We ran vdW-DF3-opt2 on YScGe (P4/nmm, tetragonal) and found that its atomic volume is 22.6 Å³ per atom.